Relaxed structures from a DFT study of the reaction H2S(g) → SH* + H* (dissociative adsorption; SH goes to the Ga atom and H to the As atom) at the two atoms of one dimer (bare Ga and bare As) on clean GaAs(001)-c(4×4)α

They can include metastable forms and reference structures, such as a clean host or a free molecule. Learned potentials proposed many of the starting structures, and made any amorphous part.

A slab (As35Ga27H14S), relaxed in r2SCAN+rVV10 with the first 28 atoms held:
77
Lattice="11.2954 0 0 0 11.2954 0 0 0 25" pbc="T T F"
H 0.589 0.589 6
H 6.237 0.589 6
H 2.235 2.235 6
H 7.882 2.235 6
H 5.058 5.058 6
H 10.706 5.058 6
H 0.589 6.237 6
H 6.237 6.237 6
H 2.235 7.882 6
H 7.882 7.882 6
H 5.058 10.706 6
H 10.706 10.706 6
As 1.412 1.412 6.994
As 7.06 1.412 6.994
As 4.236 4.236 6.994
As 9.883 4.236 6.994
As 1.412 7.06 6.994
As 7.06 7.06 6.994
As 4.236 9.883 6.994
As 9.883 9.883 6.994
Ga 2.824 0 8.406
Ga 8.472 0 8.406
Ga 0 2.824 8.406
Ga 5.648 2.824 8.406
Ga 2.824 5.648 8.406
Ga 8.472 5.648 8.406
Ga 0 8.472 8.406
Ga 5.648 8.472 8.406
As 9.877 1.436 9.816
As 4.232 1.461 9.819
As 1.46 4.232 9.819
As 7.098 4.202 9.815
As 4.202 7.098 9.815
As 9.885 7.105 9.82
As 1.435 9.877 9.816
As 7.105 9.886 9.821
Ga 0.024 0.025 11.225
Ga 5.697 0.055 11.204
Ga 5.615 5.615 11.166
Ga 0.054 5.698 11.204
Ga 2.902 2.902 11.272
Ga 8.558 2.881 11.264
Ga 2.88 8.558 11.264
Ga 8.598 8.598 11.257
As 7.084 7.085 12.439
As 1.462 1.461 12.599
As 10.026 4.239 12.635
As 4.238 10.028 12.633
As 7.13 1.453 12.66
As 1.453 7.13 12.66
As 4.271 4.271 12.756
As 9.968 9.968 12.767
Ga 8.469 5.662 13.81
Ga 5.663 8.473 13.807
Ga 2.835 0.156 14.13
Ga 5.639 2.727 14.125
Ga 0.159 2.836 14.128
Ga 2.729 5.642 14.126
Ga 8.656 0.246 14.172
Ga 0.246 8.656 14.173
As 9.838 7.096 15.263
As 7.094 9.84 15.264
As 7.136 4.321 15.415
As 4.323 7.14 15.409
As 10.173 1.394 15.712
As 4.237 1.464 15.684
As 1.466 4.238 15.682
As 1.393 10.171 15.714
Ga 9.32 3.575 16.115
Ga 3.573 9.316 16.124
Ga 6.439 6.438 16.358
As 10.867 5.411 16.785
As 8.176 8.177 16.791
As 5.409 10.866 16.788
H 4.688 4.787 18.071
S 5.493 5.695 18.66
H 6.415 4.763 18.968

A slab (As35Ga27H14S), relaxed in r2SCAN+rVV10 with the first 28 atoms held:
77
Lattice="11.2954 0 0 0 11.2954 0 0 0 25" pbc="T T F"
H 0.589 0.589 6
H 6.237 0.589 6
H 2.235 2.235 6
H 7.882 2.235 6
H 5.058 5.058 6
H 10.706 5.058 6
H 0.589 6.237 6
H 6.237 6.237 6
H 2.235 7.882 6
H 7.882 7.882 6
H 5.058 10.706 6
H 10.706 10.706 6
As 1.412 1.412 6.994
As 7.06 1.412 6.994
As 4.236 4.236 6.994
As 9.883 4.236 6.994
As 1.412 7.06 6.994
As 7.06 7.06 6.994
As 4.236 9.883 6.994
As 9.883 9.883 6.994
Ga 2.824 0 8.406
Ga 8.472 0 8.406
Ga 0 2.824 8.406
Ga 5.648 2.824 8.406
Ga 2.824 5.648 8.406
Ga 8.472 5.648 8.406
Ga 0 8.472 8.406
Ga 5.648 8.472 8.406
As 9.876 1.436 9.815
As 4.233 1.46 9.819
As 1.46 4.233 9.819
As 7.097 4.203 9.814
As 4.204 7.097 9.814
As 9.886 7.105 9.822
As 1.436 9.876 9.815
As 7.105 9.886 9.822
Ga 0.026 0.025 11.223
Ga 5.698 0.055 11.205
Ga 5.616 5.616 11.167
Ga 0.055 5.698 11.205
Ga 2.904 2.904 11.272
Ga 8.556 2.882 11.261
Ga 2.882 8.556 11.261
Ga 8.597 8.597 11.259
As 7.083 7.083 12.444
As 1.462 1.462 12.597
As 10.024 4.239 12.633
As 4.239 10.024 12.633
As 7.128 1.46 12.66
As 1.46 7.128 12.66
As 4.272 4.272 12.759
As 9.97 9.97 12.765
Ga 8.467 5.658 13.813
Ga 5.658 8.467 13.813
Ga 2.839 0.159 14.125
Ga 5.639 2.731 14.133
Ga 0.159 2.84 14.125
Ga 2.731 5.639 14.133
Ga 8.659 0.254 14.164
Ga 0.254 8.659 14.164
As 9.851 7.096 15.25
As 7.097 9.851 15.25
As 7.134 4.323 15.432
As 4.323 7.135 15.432
As 10.175 1.396 15.708
As 4.233 1.466 15.684
As 1.466 4.232 15.684
As 1.396 10.175 15.709
Ga 9.323 3.577 16.116
Ga 3.577 9.323 16.117
Ga 6.457 6.457 16.35
As 10.871 5.414 16.781
As 8.195 8.195 16.763
As 5.414 10.871 16.781
S 5.783 5.772 18.748
H 7.032 5.596 19.216
H 5.714 7.017 19.256

A slab (As35Ga27H14S), relaxed in r2SCAN+rVV10 with the first 28 atoms held:
77
Lattice="11.2954 0 0 0 11.2954 0 0 0 25" pbc="T T F"
H 0.589 0.589 6
H 6.237 0.589 6
H 2.235 2.235 6
H 7.882 2.235 6
H 5.058 5.058 6
H 10.706 5.058 6
H 0.589 6.237 6
H 6.237 6.237 6
H 2.235 7.882 6
H 7.882 7.882 6
H 5.058 10.706 6
H 10.706 10.706 6
As 1.412 1.412 6.994
As 7.06 1.412 6.994
As 4.236 4.236 6.994
As 9.883 4.236 6.994
As 1.412 7.06 6.994
As 7.06 7.06 6.994
As 4.236 9.883 6.994
As 9.883 9.883 6.994
Ga 2.824 0 8.406
Ga 8.472 0 8.406
Ga 0 2.824 8.406
Ga 5.648 2.824 8.406
Ga 2.824 5.648 8.406
Ga 8.472 5.648 8.406
Ga 0 8.472 8.406
Ga 5.648 8.472 8.406
As 9.877 1.434 9.814
As 4.233 1.46 9.819
As 1.46 4.233 9.82
As 7.095 4.206 9.813
As 4.205 7.097 9.815
As 9.884 7.106 9.823
As 1.436 9.876 9.814
As 7.106 9.885 9.822
Ga 0.033 0.03 11.225
Ga 5.697 0.051 11.205
Ga 5.62 5.621 11.172
Ga 0.049 5.695 11.206
Ga 2.906 2.904 11.273
Ga 8.551 2.879 11.253
Ga 2.878 8.552 11.258
Ga 8.6 8.601 11.262
As 7.093 7.086 12.454
As 1.463 1.47 12.6
As 10.019 4.226 12.627
As 4.23 10.022 12.632
As 7.124 1.459 12.655
As 1.455 7.127 12.66
As 4.274 4.276 12.759
As 9.976 9.974 12.766
Ga 8.485 5.647 13.817
Ga 5.655 8.475 13.813
Ga 2.84 0.167 14.127
Ga 5.641 2.736 14.13
Ga 0.133 2.832 14.128
Ga 2.721 5.632 14.129
Ga 8.666 0.264 14.157
Ga 0.259 8.664 14.169
As 7.102 9.859 15.248
As 9.864 7.091 15.257
As 7.154 4.31 15.435
As 4.295 7.137 15.455
As 10.165 1.409 15.699
As 4.24 1.472 15.685
As 1.451 4.226 15.673
As 1.399 10.183 15.714
Ga 6.494 6.495 16.146
Ga 3.587 9.345 16.13
Ga 9.279 3.554 16.343
As 10.896 5.426 16.793
As 8.191 8.189 16.763
As 5.43 10.886 16.785
S 8.561 3.031 18.833
H 9.271 1.889 18.853
H 9.559 3.728 19.406
